At the BLYP level, the Sn_i^0 defect in Ba2RuSnO6 (space group Fm-3m, No. 225) (simulation box of 30 atoms) shows a density of states within about 0.4 eV of the Fermi level of 0.306 states/eV per atom, a spin polarisation near the Fermi level of -65.64 %, a net spin moment of the cell of 4 μB and a largest spin moment on one atom of 1.056 μB.